Within r2SCAN, palladium aluminum protactinium oxide (PdAlPaO6) (P312) is found to have a m_e* (∥ ab) of 9.5 m0 and an effective electron mass in the c direction of 2.1 m0.